Calculated properties

- wurtzite gallium(III) nitride [P6₃mc, #186], Fᵢ–B_Ga, charge 0, spin 1/2, about Cs symmetry, nucleus: Ga with 4 N at 1.90 to 1.94 Å, 1.9 Å from the atom with the most spin, mean of 2 alike: HSE06 (remark: the isotropic part lacks core polarization) A_iso(⁶⁹Ga) -60.2 MHz, b(⁶⁹Ga) (axial hf term, A∥ = a + 2b) 1.01 MHz